1. KIn2Br3 (space group I4/mmm): HSE06 computed E_gap 2.18 eV
2. LaRh2SnP (space group P4/nmm): HSE06 computed E_gap 0.00 eV
3. Rb2AuGaCl6 (space group P1): r²SCAN+rVV10 computed E_gap 3.75 eV
4. ZnGeP2 (space group P-4m2): GW (G₀W₀@r²SCAN) computed E_gap 1.01 eV; vs experimental value: ZnGeP2 (chalcopyrite, I-42d): band gap = 2.2 eV (298 K)
5. CuMgSnS4 (space group Imma): HSE06 computed E_gap 0.15 eV
6. Ac5Ta2O12 (space group C2/m): HSE06 computed E_gap 1.73 eV
7. ZnMnO2 (space group Pna21): HSE06 computed E_gap 2.21 eV
8. NaIn(IO3)4 (space group P21/c): r²SCAN+rVV10 computed E_gap 3.65 eV
9. In15Bi4Sb (space group P4/mmm): r²SCAN+rVV10 computed E_gap 0.00 eV
10. MnRhTaO6 (space group P42nm): r²SCAN+U computed E_gap 0.88 eV
11. CuC6H8O4·2H2O (space group P-1): r²SCAN+rVV10 computed E_gap 1.73 eV
12. XeNO3F (space group P21/c): HSE06 computed E_gap 4.43 eV
13. Gd3Bi5O12 (space group I-43m): HSE06 computed E_gap 3.86 eV
14. Co4IrS8 (space group C2/m): HSE06 computed E_gap 0.07 eV
15. Ac2NTeF (space group I-4m2): r²SCAN+rVV10 computed E_gap 1.83 eV
16. Cs2PaOBr5 (space group I4mm): HSE06 computed E_gap 4.40 eV
17. K2NpF6 (space group Immm): HSE06 computed E_gap 3.98 eV
18. Mg16Zn12Sn (space group Cm): r2SCAN computed E_gap 0.00 eV
19. D019 Ni3Al: r2SCAN computed E_gap 0.00 eV; vs experimental value: Ni3Al (phase not stated): band gap = 0 eV (metallic, no gap)
20. V3FeIr6 (space group P21/m): r2SCAN computed E_gap 0.00 eV
21. Ba2Fe6O11 (space group Pnnm): r²SCAN+U computed E_gap 2.20 eV
22. Sr2Ni2ZrS5 (space group C2/m): r2SCAN computed E_gap 0.00 eV
23. Mg2Zn2As3 (space group C2/m): HSE06 computed E_gap 0.55 eV
24. MgMnWO6 (space group P42nm): HSE06 computed E_gap 2.33 eV